Computed values

With transition-state theory on r2SCAN+rVV10, we obtain for one H2 molecule in amorphous GeSe2 (at one cell's bottleneck, in a ring of 11 Ge and 11 Se atoms, centred 2.54 Å from the nearest atom of the undisturbed glass, closest contact H to Se 2.60 Å) (remark: not checked against measurements; a learned potential made the glass; uncertain by an order of magnitude or more; a real film may be far more permeable) a log10 of that cell's dilute-gas permeability in mol/(m s Pa) at 25 °C of -17.9, a log10 of that cell's dilute-gas permeability in mol/(m s Pa) at 200 °C of -16.1 and a log10 of that cell's dilute-gas permeability in mol/(m s Pa) at 400 °C of -15.1.